Calculated properties

Sc5SbSe5 (C2/m) by TM (remark: doubtful: it includes the strain energy of another functional's geometry) => formation energy per atom -1.60 eV/atom
In2RbCsO2 (Cm) by DFT-PBEsol => formation energy per atom -1.10 eV/atom
Sn3TeO4Br2 (Amm2) by rVV10 (remark: doubtful: it includes the strain energy of another functional's geometry) => formation energy per atom -1.29 eV/atom
Fe3Co2Pt4Ni (Pmm2) by DFT-r2SCAN => formation energy per atom -0.22 eV/atom